Simulation summary

La-Sn-Bi compound La2SnBi (Cmcm) | r2SCAN+rVV10 | formation energy -1.1 eV atom⁻¹